HSE06 on r2SCAN+rVV10 geometries predicts that a 6-layer stack of BN in Ab Bc Ca Ab Ca Bc stacking (sites labeled bottom to top, uppercase for anions and lowercase for cations) (remark: not checked against measurements) has a calculated energy gap of 5.35 eV. DD-PBE0 on r2SCAN+rVV10 geometries predicts that perovskite-phase SrTiO3 with Pb occupying 6 of the Sr sites in 8 formula units (single stress-free SQS cell, P4mm) (remark: not checked against measurements) has a calculated energy gap of 2.77 eV.